Calculated properties

crystal & case & functional & transition-state interatomic distance of the Ge–Sn bond made in the reaction [Å] & TS bond distance Ge-H, shorter of the two bonds formed in the reaction [Å] & TS bond distance Ge-H, longer of the two bonds formed in the reaction [Å] & TS bond length of the Ge–Ge bond that is cleaved [Å] & TS bond length of the Ge–H bond that is cleaved [Å] & TS bond length of the Sn–H bond that is cleaved [Å] \\
\hline
H-terminated Ge(001)-(2×1) & reaction Ge2H6(g) + H* → GeH3* + GeH4(g) (exchange with a surface group; the molecule's Ge atom gives one of its own H atoms to the leaving group, and takes the surface's) at a surface Sn atom next to Ge, 2.56 nm² surface cell & r2SCAN+rVV10 & 4.58 & 2.08 & 3.19 & 2.67 & 1.58 & 1.72 \\